Relaxed structures from a DFT study of these cases:
- an O vacancy with added H and OH near the interface of HfO2/SiO2 on Si(001)
- an O vacancy near the interface of HfO2/SiO2 on Si(001)

They can include metastable forms and reference structures, such as a clean host or a free molecule. Learned potentials proposed many of the starting structures, and made any amorphous part.

A periodic cell (H6Hf33O130Si122, charge +1, net moment 1 μB), relaxed in r2SCAN:
291
Lattice="10.8885 0 0 0 10.8885 0 1.0762 -0.3654 37.9438" pbc="T T T"
O 2.848 2.737 0.145
O 8.315 8.118 0.197
Si 9.461 9.27 0.226
Si 4.031 3.858 0.253
Si 2.004 7.046 0.335
Si 1.585 1.737 0.387
Si 4.103 9.391 0.381
Si 7.512 1.801 0.528
Si 7.199 6.97 0.463
Si 9.184 3.584 0.568
Si 0.243 8.147 1.518
Si 2.825 0.053 1.589
Si 5.675 2.781 1.629
Si 8.482 0.025 1.689
Si 3.026 5.466 1.699
Si 5.63 8.198 1.716
Si 0.094 2.768 1.833
Si 8.309 5.383 1.774
Si 4.269 1.38 2.944
Si 1.558 4.16 3.039
Si 9.784 6.796 2.965
Si 1.526 9.533 2.969
Si 7.032 9.576 3.012
Si 6.923 4.105 3.132
Si 4.338 6.809 3.099
Si 9.777 1.298 3.169
Si 8.401 8.169 4.344
Si 5.627 0.029 4.361
Si 2.925 2.739 4.355
Si 8.343 2.709 4.426
Si 0.208 5.49 4.419
Si 2.907 8.192 4.369
Si 5.638 5.468 4.512
Si 0.251 10.837 4.472
Si 4.282 9.547 5.737
Si 1.601 1.373 5.761
Si 6.974 1.362 5.76
Si 4.245 4.082 5.779
Si 9.729 4.094 5.752
Si 1.561 6.845 5.758
Si 7.054 6.838 5.773
Si 9.727 9.499 5.772
Si 2.945 0.02 7.141
Si 8.353 -0.004 7.103
Si 0.209 2.727 7.115
Si 5.628 2.728 7.125
Si 2.901 5.469 7.121
Si 8.385 5.453 7.144
Si 5.66 8.192 7.117
Si 11.085 8.159 7.148
Si 4.304 1.377 8.509
Si 9.71 1.363 8.457
Si 1.551 4.111 8.477
Si 6.992 4.085 8.474
Si 4.292 6.81 8.463
Si 9.733 6.809 8.519
Si 1.561 9.533 8.475
Si 7.017 9.545 8.491
Si 11.046 -0.021 9.821
Si 8.342 2.714 9.838
Si 2.942 2.778 9.834
Si 5.637 5.443 9.846
Si 2.948 8.185 9.829
Si 5.679 0.022 9.867
Si 11.085 5.441 9.875
Si 8.36 8.177 9.873
Si 1.548 1.375 11.072
Si 9.669 4.088 11.194
Si 1.588 6.825 11.179
Si 6.973 6.811 11.205
Si 4.331 9.531 11.191
Si 7.023 1.364 11.265
Si 4.308 4.103 11.259
Si 9.7 9.537 11.26
Si 2.939 0.074 12.421
Si 11.045 2.652 12.441
Si 5.668 2.725 12.648
Si 2.947 5.516 12.588
Si 8.313 5.461 12.583
Si 5.655 8.164 12.62
Si 11.117 8.156 12.556
Si 8.309 -0.035 12.687
Si 1.512 4.057 13.699
Si 1.638 9.592 13.767
Si 4.272 1.311 13.923
Si 9.777 1.313 13.93
Si 9.723 6.814 13.9
Si 6.995 4.111 14.032
Si 4.225 6.913 14.04
Si 6.967 9.463 14.116
Si 2.62 2.538 15.055
Si 10.92 5.192 15.076
Si 0.543 0.18 15.212
Si 8.721 2.957 15.197
Si 3.269 8.775 15.236
H 9.677 9.486 15.171
Si 5.091 10.401 15.236
Si 5.783 5.723 15.326
Si 8.711 8.357 15.358
O 1.555 1.415 15.557
O 9.831 4.084 15.666
O 7.009 6.751 15.815
H 0.824 5.819 16.155
O 3.045 3.336 16.403
O 8.178 2.17 16.518
H 5.386 -0.06 16.633
O 5.056 5.384 16.743
O 2.511 8.649 16.71
O 11.296 10.342 16.677
H 7.049 6.889 16.77
O 8.851 8.053 16.998
Si 1.327 9.36 17.597
O 6.462 3.537 17.853
Si 7.848 2.705 18.015
Si 2.57 3.342 17.956
O 10.036 5.901 17.986
O 1.052 3.947 18.073
Si 5.284 4.604 18.142
Si 9.794 7.491 18.21
O 11.232 8.231 18.207
O 2.661 1.838 18.517
O 9.208 3.469 18.497
O 3.808 4.152 18.66
Si 10.494 4.482 18.654
O 2.02 10.192 18.794
O 7.421 1.503 18.976
O 5.941 5.55 19.28
Si 2.093 0.74 19.55
O 9.01 7.727 19.633
O 0.588 1.26 19.896
O 6.67 10.065 19.984
O 10.724 4.739 20.218
Si 7.535 0.54 20.26
O 9.137 0.266 20.409
Si 6.388 5.19 20.808
O 2.975 0.62 20.887
Si 10.394 1.032 21.051
O 7.832 4.532 21.067
Si 9.203 7.993 21.229
Hf 5.998 8.812 21.333
O 5.283 4.16 21.434
O 6.388 6.67 21.49
O 10.376 8.959 21.568
O 7.093 1.199 21.656
O 3.257 5.766 21.657
Hf 9.717 4.464 21.834
O 10.032 2.42 21.887
O 4.143 8.24 21.863
O 9.327 6.583 22.078
O 1.547 7.699 22.147
O 7.866 8.575 22.057
O 2.852 3.153 22.178
Si 3.89 4.375 22.196
O 11.032 0.281 22.338
Si 3.014 7.194 22.363
O 5.382 10.295 22.583
Hf 3.161 1.047 22.809
O 11.292 4.817 23.141
Hf 0.693 9.238 23.12
Hf 7.585 6.648 23.33
O 2.582 9.963 23.285
Hf 6.581 0.856 23.547
O 4.913 1.978 23.593
O 1.585 1.817 23.732
O 6.47 5.022 23.81
O 3.84 4.617 23.851
O 8.859 4.869 23.943
Hf 10.433 1.543 23.956
O 8.407 1.995 24.002
O 3.348 7.221 24.039
O 5.88 7.632 24.018
Hf 4.432 9.206 24.129
Hf 1.846 3.833 24.171
Hf 10.43 6.036 24.73
O 11.46 7.833 24.655
O 10.632 10.606 24.73
O 8.73 7.458 24.783
O 6.219 10.153 24.894
O 3.717 0.348 25.05
Hf 7.502 3.617 25.007
Hf 5.04 5.938 24.976
O 10.997 3.082 25.254
O 1.38 5.486 25.462
O 6.585 1.677 25.554
Hf 4.546 2.212 25.73
O 2.717 3.015 25.895
O 5.589 4.024 25.921
Hf 2.154 7.323 26.003
O 3.714 8.78 26.028
O 6.697 6.281 26.314
O 3.759 6.031 26.5
O 8.6 9.772 26.519
O 9.787 5.997 26.603
Hf 6.817 -0.243 26.759
O 1.451 0.781 26.843
Hf 8.296 7.592 26.779
Hf 10.518 10.425 26.783
O 7.994 3.763 26.9
O 1.277 9.124 26.861
Hf 3.015 10.481 26.899
O 9.919 1.458 27.026
Hf 0.933 2.719 27.149
O 4.688 0.89 27.351
O 6.494 8.815 27.553
Hf 6.505 4.919 27.881
O 9.971 7.946 28.014
O 1.938 6.905 28.063
O 7.264 1.132 28.193
O 10.386 3.916 28.199
O 2.236 3.792 28.312
Hf 8.871 2.499 28.369
O 4.9 3.662 28.434
Hf 3.372 5.473 28.48
O 8.018 6.175 28.54
Hf 9.95 5.857 28.741
O 5.218 6.386 28.841
O 2.766 9.722 28.857
O 10.614 10.336 28.867
Hf 0.831 8.515 28.966
Hf 5.592 1.879 29.195
O 0.918 1.868 29.341
O 7.29 3.472 29.396
Hf 5.76 8.326 29.38
O 5.402 10.481 29.652
O 3.723 1.507 29.894
O 11.063 6.941 30.108
Hf 2.35 2.97 30.19
O 9.27 1.884 30.268
O 2.902 5.115 30.371
O 7.375 8.202 30.361
Hf 3.598 10.362 30.509
Hf 10.892 0.493 30.575
O 9.527 4.668 30.733
O 4.396 8.469 30.882
O 0.92 9.365 30.876
O 5.845 2.501 31.23
Hf 7.92 3.245 31.381
O 1.937 0.861 31.599
O 1.048 3.693 31.643
Si 10.569 4.508 31.947
Si 7.702 8.407 31.929
O 3.494 3.382 32.063
O 7.065 4.928 32.067
Hf 11.155 7.868 32.117
O 2.385 7.215 32.249
O 9.163 7.848 32.2
O 9.873 0.091 32.268
O 7.45 9.955 32.3
Hf 2.505 5.187 32.44
Si 4.823 2.599 32.499
O 7.802 1.713 32.628
O 11.226 5.817 32.615
O 6.492 7.592 32.749
O 3.205 9.839 32.693
Si 8.399 0.248 32.906
O 4.251 1.121 32.889
O 4.714 5.944 32.935
Hf 4.049 7.955 32.94
Si 2.738 0.476 32.982
O 9.754 3.594 33.055
Si 6.364 5.939 33.077
O 5.432 3.318 33.835
O 11.195 8.717 33.917
O 1.915 0.777 34.306
O 2.422 5.195 34.41
O 8.253 0.063 34.533
O 7.173 5.835 34.496
Si 9.972 3.44 34.709
O 3.406 7.618 34.808
O 11.495 2.885 35.064
O 9.249 7.466 35.238
O 3.476 2.54 35.331
O 8.781 2.512 35.255
O 9.628 4.912 35.275
Si 10.748 8.134 35.339
Si 1.943 1.959 35.421
Si 5.102 2.797 35.353
Si 8.475 6.058 35.449
Si 2.431 6.453 35.416
Si 7.801 1.243 35.534
O 6.188 1.572 35.517
O 11.816 6.984 35.735
O 5.428 3.806 36.602
O 10.793 9.225 36.584
O 1.848 1.273 36.894
O 2.863 5.881 36.887
O 8.143 0.776 37.041
O 7.855 5.993 36.957
H 5.827 9.598 37.116
H 10.762 3.657 37.196
O 4.096 7.888 37.865

A periodic cell (H6Hf33O130Si122, charge +1, net moment 1 μB), relaxed in r2SCAN:
291
Lattice="10.8885 0 0 0 10.8885 0 1.0762 -0.3654 37.9438" pbc="T T T"
O 2.861 2.74 0.141
Si 4.042 3.863 0.249
O 8.328 8.12 0.195
Si 9.472 9.274 0.225
Si 2.016 7.05 0.334
Si 1.598 1.74 0.386
Si 4.118 9.393 0.377
Si 7.524 1.804 0.526
Si 7.211 6.973 0.462
Si 9.199 3.587 0.565
Si 0.257 8.152 1.516
Si 2.842 0.057 1.584
Si 5.689 2.786 1.625
Si 8.496 0.029 1.687
Si 3.039 5.47 1.696
Si 5.645 8.203 1.715
Si 0.109 2.773 1.832
Si 8.325 5.387 1.77
Si 4.286 1.384 2.941
Si 1.574 4.164 3.038
Si 9.8 6.799 2.963
Si 1.543 9.537 2.964
Si 7.048 9.579 3.012
Si 6.94 4.108 3.126
Si 4.353 6.812 3.095
Si 9.793 1.301 3.165
Si 8.418 8.172 4.344
Si 5.645 0.034 4.36
Si 2.944 2.744 4.352
Si 8.361 2.713 4.421
Si 0.226 5.495 4.418
Si 2.924 8.197 4.364
Si 5.654 5.47 4.504
Si 0.27 10.841 4.466
Si 9.746 4.097 5.749
Si 4.299 9.55 5.734
Si 1.619 1.376 5.756
Si 6.995 1.368 5.758
Si 4.267 4.086 5.776
Si 1.583 6.85 5.756
Si 7.066 6.838 5.766
Si 9.751 9.503 5.767
Si 2.964 0.025 7.137
Si 8.378 0.002 7.096
Si 0.23 2.731 7.11
Si 5.65 2.733 7.124
Si 2.926 5.476 7.117
Si 8.397 5.455 7.137
Si 0.22 8.165 7.145
Si 5.675 8.191 7.113
Si 4.325 1.381 8.503
Si 9.734 1.367 8.455
Si 1.578 4.115 8.467
Si 7.012 4.088 8.478
Si 4.311 6.814 8.471
Si 9.746 6.813 8.502
Si 1.587 9.537 8.476
Si 7.041 9.544 8.473
Si 5.704 0.015 9.845
Si 11.074 -0.014 9.821
Si 8.365 2.713 9.84
Si 2.969 2.788 9.829
Si 11.096 5.442 9.847
Si 2.967 8.189 9.842
Si 5.66 5.447 9.854
Si 8.382 8.183 9.862
Si 1.581 1.383 11.068
Si 7.039 1.348 11.249
Si 9.704 4.09 11.183
Si 1.572 6.826 11.162
Si 7.008 6.822 11.203
Si 4.378 9.531 11.193
Si 4.329 4.106 11.267
Si 9.719 9.543 11.252
Si 2.995 0.093 12.406
Si 11.078 2.661 12.44
Si 5.716 2.715 12.636
Si 2.938 5.538 12.558
Si 8.372 5.484 12.567
Si 5.714 8.178 12.636
Si 11.129 8.177 12.563
Si 8.343 -0.031 12.684
Si 1.549 4.051 13.707
Si 1.693 9.601 13.73
Si 4.305 1.323 13.936
Si 9.799 1.322 13.925
Si 9.765 6.824 13.934
Si 7.067 4.123 13.981
Si 4.236 6.929 13.991
Si 7.03 9.491 14.153
H 4.324 4.122 14.784
Si 2.641 2.531 15.089
Si 5.299 5.202 15.12
Si 10.96 5.181 15.087
Si 0.577 0.17 15.161
Si 8.742 2.97 15.197
Si 3.297 8.769 15.222
Si 5.115 10.403 15.241
Si 8.318 7.9 15.482
O 1.582 1.38 15.581
O 9.864 4.08 15.678
O 7.146 6.777 15.807
H 0.86 5.806 16.17
O 8.147 2.209 16.508
O 2.985 3.309 16.468
H 5.393 -0.064 16.644
O 11.228 10.227 16.555
O 5.169 5.447 16.747
H 6.801 6.764 16.707
O 2.513 8.638 16.683
O 8.968 8.182 16.969
Si 1.319 9.361 17.545
O 6.385 3.488 17.899
Si 7.81 2.717 18.014
Si 2.533 3.398 18.014
O 10.01 5.946 17.968
O 1.007 3.983 18.1
Si 5.274 4.637 18.143
Si 9.817 7.539 18.217
O 11.269 8.249 18.252
O 9.151 3.523 18.489
O 2.661 1.932 18.647
O 3.771 4.264 18.651
Si 10.443 4.525 18.654
O 2.011 10.279 18.675
O 7.452 1.481 18.959
O 5.959 5.564 19.281
Si 2.057 0.755 19.557
O 9.009 7.766 19.626
O 11.423 1.228 19.885
O 6.635 10.069 19.983
O 10.67 4.784 20.218
Si 7.506 0.54 20.262
O 9.097 0.242 20.462
Si 6.374 5.192 20.813
O 2.908 0.562 20.905
Si 10.364 1.021 21.065
O 7.81 4.527 21.09
Si 9.187 8.005 21.231
Hf 5.975 8.81 21.333
O 5.259 4.164 21.423
O 6.369 6.671 21.498
O 7.041 1.221 21.641
O 10.362 8.961 21.585
O 3.23 5.761 21.663
Hf 9.695 4.465 21.844
O 10.02 2.421 21.886
O 4.123 8.235 21.867
O 9.302 6.588 22.072
O 7.846 8.583 22.053
O 2.837 3.142 22.171
Si 3.869 4.37 22.192
O 1.528 7.696 22.16
O 11.02 0.283 22.351
Si 2.994 7.189 22.37
O 5.361 10.293 22.584
Hf 3.138 1.036 22.814
O 11.278 4.818 23.144
Hf 0.677 9.237 23.135
Hf 7.571 6.649 23.331
O 2.566 9.953 23.304
Hf 6.561 0.86 23.539
O 4.892 1.975 23.593
O 1.572 1.816 23.741
O 3.825 4.609 23.848
O 6.456 5.02 23.809
O 8.846 4.873 23.945
Hf 10.419 1.543 23.966
O 8.392 1.994 23.995
O 3.335 7.215 24.045
O 5.865 7.63 24.023
Hf 4.42 9.202 24.135
Hf 1.832 3.833 24.175
Hf 10.418 6.035 24.736
O 11.446 7.831 24.667
O 10.618 10.606 24.738
O 8.719 7.459 24.784
O 6.208 10.155 24.891
Hf 7.488 3.616 25.006
Hf 5.026 5.933 24.976
O 3.704 0.347 25.054
O 10.983 3.084 25.258
O 6.572 1.678 25.548
O 1.369 5.485 25.466
Hf 4.532 2.211 25.729
O 2.704 3.016 25.898
O 5.576 4.022 25.921
Hf 2.144 7.321 26.009
O 3.705 8.778 26.034
O 6.687 6.279 26.313
O 3.749 6.028 26.503
O 8.589 9.773 26.52
O 9.774 5.996 26.607
Hf 6.805 -0.242 26.756
O 1.441 0.781 26.847
Hf 8.285 7.592 26.779
Hf 10.506 10.423 26.79
O 7.983 3.762 26.899
O 1.268 9.125 26.866
Hf 3.005 10.48 26.903
O 9.909 1.457 27.026
Hf 0.924 2.72 27.154
O 4.679 0.891 27.351
O 6.483 8.815 27.551
Hf 6.495 4.92 27.882
O 9.962 7.948 28.014
O 1.931 6.905 28.067
O 7.254 1.134 28.189
O 10.375 3.916 28.2
O 2.227 3.793 28.316
Hf 8.861 2.499 28.369
O 4.892 3.663 28.437
Hf 3.365 5.474 28.484
O 8.008 6.176 28.542
Hf 9.94 5.858 28.743
O 5.211 6.387 28.842
O 2.757 9.722 28.86
O 10.604 10.336 28.872
Hf 0.822 8.515 28.969
Hf 5.585 1.88 29.194
O 0.911 1.869 29.344
O 7.283 3.473 29.396
Hf 5.756 8.327 29.38
O 5.396 10.481 29.651
O 3.717 1.507 29.895
O 11.054 6.941 30.11
Hf 2.345 2.969 30.193
O 9.262 1.884 30.268
O 2.898 5.114 30.375
O 7.371 8.204 30.362
Hf 3.593 10.362 30.511
Hf 10.886 0.494 30.578
O 9.522 4.668 30.735
O 4.392 8.469 30.882
O 0.913 9.365 30.878
O 5.84 2.501 31.23
Hf 7.914 3.245 31.381
O 1.932 0.861 31.601
O 1.043 3.692 31.645
Si 10.565 4.507 31.948
Si 7.698 8.409 31.93
O 3.489 3.381 32.066
O 7.062 4.929 32.069
Hf 11.151 7.868 32.119
O 2.382 7.213 32.25
O 9.159 7.85 32.203
O 9.869 0.094 32.271
O 7.445 9.957 32.301
Hf 2.501 5.187 32.443
Si 4.819 2.598 32.5
O 7.796 1.714 32.63
O 11.221 5.817 32.617
O 6.488 7.593 32.75
O 3.201 9.839 32.693
Si 8.394 0.249 32.907
O 4.248 1.12 32.889
O 4.712 5.944 32.938
Hf 4.046 7.954 32.94
Si 2.735 0.475 32.984
O 9.751 3.593 33.057
Si 6.362 5.941 33.079
O 5.433 3.316 33.833
O 11.196 8.718 33.917
O 1.916 0.778 34.309
O 2.42 5.197 34.412
O 8.25 0.064 34.535
O 7.175 5.838 34.497
Si 9.972 3.44 34.71
O 3.405 7.621 34.809
O 11.496 2.886 35.064
O 9.251 7.469 35.238
O 3.478 2.543 35.331
O 8.782 2.513 35.257
O 9.629 4.913 35.275
Si 10.75 8.137 35.34
Si 1.945 1.962 35.422
Si 5.104 2.799 35.353
Si 8.477 6.06 35.449
Si 2.431 6.456 35.418
Si 7.802 1.243 35.537
O 6.189 1.574 35.521
O 11.816 6.986 35.738
O 5.433 3.812 36.598
O 10.798 9.23 36.582
O 1.854 1.276 36.896
O 2.868 5.885 36.887
O 8.148 0.776 37.042
O 7.86 5.996 36.958
H 5.842 9.599 37.111
H 10.777 3.66 37.193
O 4.112 7.889 37.863

A periodic cell (H6Hf33O130Si122, charge -1, net moment 1 μB), relaxed in r2SCAN:
291
Lattice="10.8885 0 0 0 10.8885 0 1.0762 -0.3654 37.9438" pbc="T T T"
O 2.853 2.738 0.109
O 8.318 8.116 0.164
Si 4.032 3.861 0.289
Si 9.46 9.274 0.266
Si 1.595 1.741 0.419
Si 2.005 7.058 0.382
Si 4.101 9.392 0.422
Si 7.201 6.98 0.498
Si 7.51 1.806 0.578
Si 9.177 3.582 0.61
Si 0.24 8.155 1.542
Si 2.824 0.058 1.612
Si 8.483 0.025 1.714
Si 5.671 2.788 1.652
Si 3.028 5.47 1.72
Si 5.633 8.201 1.743
Si 8.304 5.393 1.795
Si 0.103 2.77 1.852
Si 4.267 1.387 2.976
Si 9.781 6.802 2.997
Si 1.525 9.54 3
Si 7.033 9.58 3.048
Si 1.559 4.166 3.071
Si 4.341 6.812 3.131
Si 9.783 1.3 3.195
Si 6.919 4.114 3.159
Si 5.626 0.035 4.377
Si 2.925 2.747 4.37
Si 8.343 2.713 4.426
Si 0.21 5.498 4.435
Si 2.908 8.198 4.377
Si 8.404 8.174 4.362
Si 5.639 5.476 4.532
Si 0.254 10.843 4.491
Si 1.605 1.381 5.782
Si 6.978 1.373 5.775
Si 4.245 4.087 5.8
Si 9.726 4.097 5.766
Si 7.057 6.847 5.796
Si 1.564 6.855 5.777
Si 9.73 9.505 5.794
Si 4.279 9.551 5.756
Si 2.947 0.027 7.145
Si 8.355 0.007 7.102
Si 0.208 2.735 7.114
Si 5.631 2.734 7.125
Si 2.902 5.478 7.121
Si 8.388 5.459 7.146
Si 5.66 8.2 7.118
Si 11.089 8.166 7.152
Si 4.307 1.385 8.516
Si 9.711 1.373 8.462
Si 1.551 4.12 8.48
Si 6.994 4.091 8.479
Si 4.292 6.82 8.469
Si 9.736 6.816 8.526
Si 1.564 9.54 8.484
Si 7.019 9.555 8.495
Si 11.047 -0.011 9.81
Si 8.345 2.725 9.826
Si 2.943 2.788 9.819
Si 5.637 5.451 9.832
Si 2.954 8.194 9.82
Si 5.682 0.028 9.859
Si 11.086 5.448 9.867
Si 8.363 8.188 9.86
Si 1.55 1.387 11.064
Si 4.308 4.111 11.25
Si 9.672 4.094 11.19
Si 1.591 6.835 11.173
Si 6.976 6.82 11.194
Si 4.333 9.539 11.191
Si 7.029 1.375 11.256
Si 9.701 9.548 11.253
Si 2.942 0.084 12.396
Si 11.046 2.661 12.419
Si 11.121 8.171 12.536
Si 5.669 2.734 12.623
Si 2.95 5.524 12.569
Si 8.318 5.476 12.555
Si 5.658 8.169 12.6
Si 8.316 -0.023 12.669
Si 1.514 4.062 13.687
Si 1.641 9.609 13.758
Si 4.272 1.324 13.903
Si 9.78 1.328 13.922
Si 9.726 6.828 13.882
Si 7.001 4.122 14.007
Si 4.226 6.92 14.028
Si 6.972 9.47 14.095
Si 2.625 2.544 15.03
Si 10.916 5.201 15.047
Si 0.549 0.2 15.19
Si 8.725 2.981 15.166
Si 3.275 8.785 15.208
H 9.684 9.495 15.182
Si 5.09 10.405 15.203
Si 5.792 5.727 15.289
Si 8.712 8.368 15.332
O 1.564 1.429 15.573
O 9.829 4.103 15.679
O 7.022 6.747 15.802
H 0.813 5.827 16.138
O 3.06 3.338 16.394
O 8.174 2.204 16.507
H 5.379 -0.059 16.606
O 5.088 5.384 16.735
H 6.998 6.943 16.745
O 2.519 8.664 16.705
O 11.299 10.369 16.675
O 8.846 8.067 16.997
Si 1.332 9.378 17.569
Si 2.582 3.355 17.934
O 6.465 3.533 17.92
Si 7.863 2.715 18.001
O 10.043 5.922 18.01
O 1.063 3.958 18.08
Si 5.289 4.617 18.131
Si 9.798 7.517 18.191
O 11.235 8.257 18.209
O 2.669 1.862 18.533
O 9.216 3.48 18.512
Si 10.503 4.494 18.639
O 3.811 4.17 18.655
O 2.019 10.202 18.792
O 7.472 1.495 18.969
O 5.93 5.568 19.289
Si 2.092 0.75 19.536
O 9.025 7.75 19.639
O 0.587 1.269 19.902
O 6.678 10.078 19.997
O 10.73 4.736 20.219
Si 7.546 0.555 20.262
O 9.139 0.262 20.463
Si 6.384 5.197 20.804
O 2.965 0.632 20.89
Si 10.407 1.04 21.063
O 7.831 4.548 21.087
Si 9.208 8 21.23
Hf 6.005 8.813 21.326
O 5.285 4.168 21.448
O 6.381 6.672 21.504
O 10.368 8.968 21.612
O 7.083 1.224 21.652
O 3.26 5.778 21.674
Hf 9.726 4.474 21.823
O 10.042 2.426 21.906
O 4.149 8.251 21.89
O 9.333 6.589 22.085
O 7.864 8.573 22.061
O 2.848 3.167 22.19
Si 3.892 4.385 22.205
O 1.552 7.711 22.166
O 11.061 0.295 22.35
Si 3.018 7.204 22.38
O 5.402 10.293 22.587
Hf 3.155 1.056 22.802
Hf 0.699 9.251 23.139
O 11.292 4.825 23.153
Hf 7.588 6.646 23.33
O 2.593 9.974 23.297
Hf 6.585 0.868 23.541
O 4.911 1.978 23.592
O 1.594 1.83 23.751
O 6.471 5.024 23.827
O 3.844 4.622 23.863
Hf 10.44 1.557 23.964
O 8.413 2 24.012
O 8.861 4.879 23.959
O 5.886 7.632 24.038
O 3.351 7.228 24.056
Hf 4.443 9.213 24.135
Hf 1.849 3.845 24.184
Hf 10.431 6.048 24.738
O 11.463 7.845 24.673
O 10.637 10.619 24.744
O 8.728 7.464 24.79
O 6.225 10.165 24.901
Hf 7.507 3.624 25.019
Hf 5.045 5.944 24.992
O 3.723 0.354 25.068
O 11.001 3.089 25.269
O 1.382 5.498 25.472
O 6.586 1.689 25.554
Hf 4.546 2.216 25.731
O 2.721 3.027 25.91
O 5.592 4.03 25.939
Hf 2.159 7.333 26.02
O 3.72 8.789 26.039
O 6.7 6.292 26.332
O 3.762 6.039 26.514
O 8.605 9.784 26.529
O 9.792 6.012 26.613
Hf 6.821 -0.227 26.765
Hf 8.301 7.602 26.788
Hf 10.524 10.435 26.799
O 1.459 0.79 26.855
O 7.999 3.775 26.912
O 1.285 9.136 26.877
Hf 3.024 10.489 26.915
O 9.925 1.467 27.043
Hf 0.941 2.729 27.168
O 4.698 0.905 27.361
O 6.494 8.836 27.565
Hf 6.511 4.931 27.899
O 9.976 7.962 28.024
O 1.95 6.921 28.078
O 7.269 1.15 28.2
O 10.391 3.931 28.207
O 2.241 3.807 28.326
Hf 8.878 2.512 28.388
O 4.906 3.687 28.46
Hf 3.383 5.485 28.503
O 8.025 6.19 28.552
Hf 9.957 5.87 28.759
O 5.226 6.406 28.854
O 2.774 9.74 28.877
O 10.621 10.349 28.881
Hf 0.836 8.527 28.987
Hf 5.599 1.895 29.215
O 0.923 1.883 29.35
O 7.3 3.488 29.41
Hf 5.762 8.347 29.396
O 5.413 10.509 29.672
O 3.725 1.526 29.896
O 11.072 6.949 30.115
Hf 2.353 2.987 30.209
O 9.281 1.898 30.278
O 2.905 5.127 30.385
O 7.376 8.218 30.373
Hf 3.608 10.384 30.533
Hf 10.898 0.505 30.594
O 9.537 4.684 30.741
O 4.402 8.491 30.893
O 0.915 9.376 30.892
O 5.846 2.523 31.242
Hf 7.927 3.263 31.406
O 1.94 0.873 31.605
O 1.049 3.703 31.658
Si 7.708 8.415 31.944
Si 10.572 4.52 31.964
O 3.497 3.394 32.074
O 7.065 4.945 32.074
O 9.17 7.851 32.195
Hf 11.162 7.884 32.155
O 9.876 0.109 32.279
O 2.392 7.226 32.26
O 7.462 9.963 32.314
Si 4.827 2.612 32.52
Hf 2.511 5.199 32.472
O 7.801 1.716 32.62
O 11.233 5.83 32.626
O 3.199 9.851 32.7
O 6.497 7.603 32.76
Si 8.403 0.26 32.929
O 4.254 1.123 32.87
O 4.718 5.958 32.944
Si 2.738 0.489 32.998
Hf 4.049 7.966 32.971
O 9.747 3.609 33.062
Si 6.369 5.95 33.099
O 5.436 3.325 33.851
O 11.179 8.74 33.933
O 1.913 0.791 34.313
O 2.436 5.216 34.426
O 8.252 0.081 34.548
O 7.177 5.845 34.508
Si 9.971 3.451 34.733
O 3.404 7.631 34.816
O 11.498 2.895 35.056
O 8.77 2.523 35.243
O 9.243 7.479 35.229
O 3.475 2.55 35.31
O 9.627 4.929 35.274
Si 1.945 1.968 35.448
Si 5.103 2.808 35.386
Si 10.738 8.154 35.37
O 6.186 1.576 35.515
Si 8.473 6.073 35.482
Si 2.43 6.467 35.454
Si 7.8 1.253 35.57
O 11.807 6.989 35.711
O 5.432 3.817 36.618
O 10.799 9.234 36.604
O 1.855 1.277 36.904
O 2.853 5.902 36.911
O 7.852 6.004 36.974
O 8.152 0.797 37.062
H 10.725 3.63 37.214
H 5.824 9.601 37.152
O 4.099 7.891 37.869
